Calculated properties

formula; case; method; remark; result
stack of α-In2Se3 (fourfold side up), α-In2Se3 (fourfold side down) and α-In2Se3 (fourfold side down) (bottom to top) in AcBbA CaAbC BcCaB stacking; atomic planes listed from the bottom, A/B/C for anions and a/b/c for cations; r2SCAN+rVV10; "not checked against measurements; rough, as the gap is nearly or fully closed"; "atom-averaged electrostatic potential of layer 2 minus that of layer 1 (counting from the bottom) 151.6 mV; upward e⁻ transfer (layer 1 → layer 2) -3.37 ×10¹² cm⁻²; atom-averaged electrostatic potential of layer 3 minus that of layer 2 (counting from the bottom) -1019.0 mV; upward e⁻ transfer (layer 2 → layer 3) -8.23 ×10¹² cm⁻²"
3-layer stack of α-In2Se3-type In2S3 (fourfold side up) in AcBbA BaCcB CbAaC stacking; atomic planes listed from the bottom, A/B/C for anions and a/b/c for cations; rev-vdW-DF2 with spin-orbit coupling; "not checked against measurements; rough, as the gap is nearly or fully closed"; "atom-averaged electrostatic potential of layer 2 minus that of layer 1 (counting from the bottom) 711.8 mV; atom-averaged electrostatic potential of layer 3 minus that of layer 2 (counting from the bottom) 741.8 mV"